Calculated properties

- C (space group Fd-3m), S on C's site next to S on C's site, charge +1, spin 1/2, about C2h symmetry, nucleus: C with 4 C at 1.51 to 1.56 Å, 2.56 Å from the atom with the most spin, mean of 4 alike: DD-PBE0 on HSE06 geometries isotropic ¹³C hyperfine coupling a 9.59 MHz, axial ¹³C hyperfine coupling b (A∥ = a + 2b) 1.64 MHz, net spin on the atom (in its Voronoi cell) 0.013 electrons
- OH-terminated β-Ga₂O₃(010) with 5.8 terminal and 5.8 bridging hydroxyls per nm², N atom (in C11H25HfN3; bonded to 2 C and Hf) of reacted HfCp(NMe2)3 (turned into C11H25HfN3 (with H2 from the slab, on O)), adsorbate coverage of 0.73 per nm²: r2SCAN ΔSCF on r2SCAN+rVV10 geometries (remark: its lab check passed, but had no case like this; other products may be lower) core-level N 1s binding energy (from the vacuum level of the adsorbate-free surface, calibrated to one measured line) 403.06 eV